Computed values

When MnZrGeN3 (P-1, no. 2) is calculated with DFT-r2SCAN, the density is 6.08 g/cc, the energy relative to competing phases is 98 meV atom⁻¹, the cohesive energy (E_coh) is 5.38 eV per atom and the density of states at the Fermi level is 0.19 per eV per atom. When VZn3 (P4/mmm, no. 123) (double counting: fixed, bands: r2scan, kelvin: 600) is calculated with r2SCAN+DMFT at 600 K with a fixed double counting, paramagnetic, the paramagnetic DMFT band gap is 0.0 eV, the maximum single-axis long-lived local moment of the paramagnetic phase from DMFT is 0.62 μB and the maximum instantaneous local moment along a single axis (DMFT) is 2.09 μB. When CrVF5 (C2/c, no. 15) (element: V) is calculated with r2SCAN+U+V (U and V by linear response), the largest magnetic moment on any atom calculated with r2SCAN+U+V is 3.12 μB. We ran r2SCAN+U on Ni6FeO7 (R-3, no. 148) and found that its maximum local magnetic moment is 3.41 μB, its net magnetization is 0.00 T and its lowest energy among non-FM spin configurations, referenced to FM is -100 meV per magnetic atom. When AgCu2AsO4 (P-42c, no. 112) is calculated with r2SCAN+rVV10, the density is 6.24 g/cc, the energy relative to competing phases is 150 meV atom⁻¹, the cohesive energy (E_coh) is 4.00 eV per atom and the density of states at the Fermi level is 0.09 per eV per atom. When MnVSe3F (C2/m) is calculated with r2SCAN+rVV10, the maximum local magnetic moment is 3.49 μB, the net magnetization is 0.51 T, the modulus of the electron spin polarization P(E_F) is 100 % and the lowest energy among non-FM spin configurations, referenced to FM is 9 meV per magnetic atom. When Ag3GaSiO5 (P-3m1, no. 164) is calculated with DFT-r2SCAN, the formation energy is -1.2 eV per atom. We ran DFT-r2SCAN on Hf2IrAuGe2 (P21/m) and found that its V/N is 17 A^3/atom. When CdFe2SnO6 (Pbcm, no. 57) is calculated with r2SCAN+U, the K_0 is 181 GPa. We ran DFT-r2SCAN on Nb4Si3 (C2/c) and found that its V/N is 16 A^3/atom. We ran DFT-r2SCAN on Sr2SnWO6 (P21/c) and found that its V/N is 15 A^3/atom. We ran DFT-r2SCAN on MoFe3Au3ZnSn (P4mm, no. 99) and found that its density is 11.89 g/cc, its energy relative to competing phases is 66 meV atom⁻¹, its cohesive energy (E_coh) is 3.87 eV per atom and its density of states at the Fermi level is 0.46 per eV per atom. When BeCrO3 (Pmn21, no. 31) is calculated with DFT-r2SCAN, the V/N is 8 A^3/atom. When TiTcO4 (I41md) is calculated with DFT-HSE06, the calculated min. direct gap is 1.75 eV. When ZrTaV2Se6 (P3, no. 143) is calculated with r2SCAN+rVV10 (remark: the magnetic order is undecided), the net spin moment is 0.2 μ_B/atom. When a (101)-oriented surface of LiAlSnSe4 (I-4, no. 82) is calculated with DFT-r2SCAN (remark: may be polar), the surface energy σ is 0.5 J m⁻². When PdGeSb2S6 (C2/m, no. 12) is calculated with r2SCAN+rVV10, the density is 4.34 g/cc, the energy relative to competing phases is 31 meV atom⁻¹ and the cohesive energy (E_coh) is 3.60 eV per atom. We ran r2SCAN+D4 on Bi2HgSe4 (R-3m, no. 166) and found that its density is 8.04 g/cc and its energy relative to competing phases is 40 meV atom⁻¹. We ran DFT-r2SCAN on Hf3Ti4Fe16Cu (P-43m, no. 215) and found that its density is 8.58 g/cc, its energy relative to competing phases is 33 meV atom⁻¹, its cohesive energy (E_coh) is 5.02 eV per atom and its density of states at the Fermi level is 0.45 per eV per atom. We ran DFT-r2SCAN on TaFe2Rh (P4/mmm) (remark: the magnetic order is undecided) and found that its net spin moment is 1.3 μ_B/atom. We ran DFT-r2SCAN on Fe6GeSi (P4/mmm) and found that its net spin moment is 1.8 μ_B/atom. We ran DFT-r2SCAN on Lu2FeCoC2 (Pmmm) and found that its formation energy is -0.4 eV per atom. We ran DFT-r2SCAN on Ti3TaFe4Sb4 (P-43m) and found that its maximum local magnetic moment is 1.68 μB, its net magnetization is 0.16 T and its modulus of the electron spin polarization P(E_F) is 100 %. We ran DFT-HSE06 on Ag2TaSbO6 (R-3) and found that its calculated energy band gap is 3.6 eV. When Heusler Co2ZrSn (Fm-3m) is calculated with DFT-r2SCAN, the calculated energy band gap is 0.0 eV. We ran DFT-r2SCAN on Cu2Ga2O5 (P-1) and found that its density is 6.12 g/cc, its energy relative to competing phases is 34 meV atom⁻¹ and its cohesive energy (E_coh) is 4.54 eV per atom. When Fe6H (C2/m) is calculated with DFT-r2SCAN, the shear modulus G is 66 GPa and the Young modulus is 175 GPa. When ZrTi2O5 (C2/c, no. 15) is calculated with r2SCAN+U, the net spin moment is 0.0 μ_B/atom. We ran r2SCAN+U on FeOsO4 (P-421m, no. 113) and found that its K_0 is 230 GPa. When HgCd2BeTe4 (I-4, no. 82) is calculated with r2SCAN+rVV10, the density is 6.32 g/cc, the energy relative to competing phases is 17 meV atom⁻¹ and the cohesive energy (E_coh) is 2.56 eV per atom. When the (111) surface of SrYCuFeO5 (P4/nmm) is calculated with r2SCAN+U, the surface energy σ is 1.1 J m⁻². When LiMn4Pt3 (Pmmm, no. 47) is calculated with DFT-r2SCAN, the formation energy is -0.6 eV per atom.